Computed values

According to HSE06 + spin-orbit coupling, hole transport in AgScP2S6 (P-31c) has a Seebeck coefficient at 300 K and a carrier concentration of 1e+18 cm⁻³ of 740 uV/K, a Seebeck coefficient at 300 K and a carrier concentration of 1e+19 cm⁻³ of 542 uV/K, a Seebeck coefficient at 300 K and a carrier concentration of 1e+20 cm⁻³ of 344 uV/K and a Seebeck coefficient at 300 K and a carrier concentration of 1e+21 cm⁻³ of 151 uV/K.

According to PBEsol + spin-orbit coupling, Pt5InSi (P4/mmm) has a resistivity ρ at 300 K of 23.0 uOhm cm.

At the HSE06 + spin-orbit coupling level, hole transport in ilmenite-type magnesium metagermanate (R-3) shows a Seebeck coefficient at 300 K and a carrier concentration of 1e+18 cm⁻³ of 754 uV/K, a Seebeck coefficient at 300 K and a carrier concentration of 1e+19 cm⁻³ of 555 uV/K, a Seebeck coefficient at 300 K and a carrier concentration of 1e+20 cm⁻³ of 358 uV/K and a Seebeck coefficient at 300 K and a carrier concentration of 1e+21 cm⁻³ of 171 uV/K.

At the r²SCAN + spin-orbit coupling level, hole transport in barium azide (P21/m) (remark: The holes are so heavy that they may hop rather than move in bands, which the calculation assumes) shows a Seebeck coefficient at 300 K and a carrier concentration of 1e+18 cm⁻³ of 684 uV/K, a Seebeck coefficient at 300 K and a carrier concentration of 1e+19 cm⁻³ of 486 uV/K, a Seebeck coefficient at 300 K and a carrier concentration of 1e+20 cm⁻³ of 290 uV/K and a Seebeck coefficient at 300 K and a carrier concentration of 1e+21 cm⁻³ of 124 uV/K.

At the r²SCAN + spin-orbit coupling level, electrons in BaCa2V2O8 (R-3) (remark: The electrons are so heavy that they may hop rather than move in bands, which the calculation assumes) shows a Seebeck coefficient at 900 K and a carrier concentration of 1e+18 cm⁻³ of -864 uV/K, a Seebeck coefficient at 900 K and a carrier concentration of 1e+19 cm⁻³ of -665 uV/K, a Seebeck coefficient at 900 K and a carrier concentration of 1e+20 cm⁻³ of -467 uV/K and a Seebeck coefficient at 900 K and a carrier concentration of 1e+21 cm⁻³ of -268 uV/K.

According to r²SCAN, Sr2VO4Cl (Pbcm) has a high-frequency dielectric constant of 3.14, an ionic part of the relative permittivity of 5.38, a refractive index of 1.77, a n_max − n_min of 0.029, a sub-gap reflectivity R of 0.077 and an electronic polarizability αe of 14.0 Å³ per formula unit.

According to r²SCAN+rVV10, beta-lithium aluminum hydride has a vibrational free energy at 50 K of 146 meV per atom, a vibrational free energy at 100 K of 145 meV per atom, a vibrational free energy at 200 K of 139 meV per atom, a vibrational free energy at 298 K of 130 meV per atom, a vibrational free energy at 600 K of 76 meV per atom and a vibrational free energy at 1000 K of -38 meV per atom.

According to r²SCAN, Zr2TiPd4Sb4 (I-42m) has a largest thickness-shear coupling k² of 0.0 %, a maximum e31,f of a clamped film of 0.02 C/m² and a maximum harvesting FOM (e31,f)²/(ε_0ε_r) of 0 GPa.

At the r²SCAN level, AuTaS2 (P-6m2) shows a gold phonon band centre of 73 cm^-1, a tantalum phonon band centre of 160 cm^-1 and a sulfur phonon band centre of 346 cm^-1.

According to r²SCAN and r²SCAN+rVV10, potassium tetrabromoindate (Pnna) has a static dielectric constant ε0 of 5.5.

At the r²SCAN level, B-type aluminum metaphosphate (P21/c) shows an Al root mean square displacement (1D RMSD) at 0 K of 0.044 Å, a P root mean square displacement (1D RMSD) at 0 K of 0.040 Å and an O root mean square displacement (1D RMSD) at 0 K of 0.058 Å.

According to r²SCAN + spin-orbit coupling, hole transport in TeSe3O (P1) (remark: The undoped crystal's own electrons and holes change the coefficient by 10 μV/K or more up to 10¹⁸ per cm³ at 900 K, and the second set's often at heavier doping and lower temperature too. Those values hang on the gap, and on giving electrons and holes the same relaxation time. r2SCAN usually makes a gap too narrow. HSE06 gives these bands a gap of 1.70 eV) has a Seebeck coefficient at 300 K and a carrier concentration of 1e+18 cm⁻³ of 513 uV/K, a Seebeck coefficient at 300 K and a carrier concentration of 1e+19 cm⁻³ of 318 uV/K, a Seebeck coefficient at 300 K and a carrier concentration of 1e+20 cm⁻³ of 143 uV/K and a Seebeck coefficient at 300 K and a carrier concentration of 1e+21 cm⁻³ of 43 uV/K.